Calculated properties

* CuAl (No. 191), in the NiAl lattice: DFT (PBEsol) (remark: without LO-TO splitting) highest phonon wavenumber at q = 0 (without LO–TO splitting) 428 cm-1
* AlB2N2P (No. 119): DFT (PBEsol) (remark: without LO-TO splitting) highest phonon wavenumber at q = 0 (without LO–TO splitting) 936 cm-1